Simulation summary

KVTe2 in C2/m was studied in r²SCAN+rVV10, where its modulus of elasticity in shear equals 21 GPa and its Young's modulus equals 53 GPa.
Ba2Cd2As2S in R-3m was studied in HSE06, where its calculated minimum vertical gap between the valence and conduction bands equals 1.38 eV and its calculated Eg^SOC equals 1.27 eV.
the HfZr2V2MnGe3 (001) surface in Pmmn was studied in r2SCAN, where its work function Φ equals 3.01 eV.
PbNbF7 in Pa-3 was studied in r2SCAN, where its atomic volume equals 12.6 Å³ per atom.
LiPaO3 in Cmcm was studied in r²SCAN+rVV10, where its E_f equals -3.45 eV/atom.
Within r2SCAN, the WB (001) surface in Pnma (slab: large) is found to have an E_ads of H2O (r2SCAN) of -0.96 eV.
CoGeTeO6 in Cm was studied in r²SCAN+U, where its calculated minimum vertical gap between the valence and conduction bands equals 0.58 eV.
Within r2SCAN, Ti3W2Si3C in P63/mcm is found to have an E_f of -0.68 eV/atom.
Within HSE06, AlTaO4 in P42/n is found to have a calculated minimum vertical gap between the valence and conduction bands of 5.35 eV.
the D022 HfGa3 (213) surface in I4/mmm was studied in r2SCAN, where its work function Φ equals 4.09 eV.
PtAlO4 in Cmmm was studied in r2SCAN, where its modulus of elasticity in shear equals 113 GPa and its Young's modulus equals 293 GPa.
Ba5Ag6C32 in P-3m1 was studied in r²SCAN+rVV10, where its E_f equals -0.10 eV/atom.
The (021) surface of Ba3SnS5 in Pnma was studied in r2SCAN, where its γ_surf equals 0.40 J/m².
Within RPBE, AgMg8Cd7Te16 in P-4 (slab: large) is found to have a Cl adsorption energy (RPBE) of -0.46 eV.
SrPd3S4 in Pm-3n was studied in r2SCAN, where its atomic volume equals 19.2 Å³ per atom.
Within HSE06, V2Mo2O11 in Pmmn is found to have a calculated band gap of 1.81 eV.